First-principles data

formula & symmetry & functional & calculated band gap [eV] & observed \\
\hline
C15 ZrMo2 & Fd-3m & LDA & 0.00 & band gap 0 eV (Laves, a metal, no gap) \\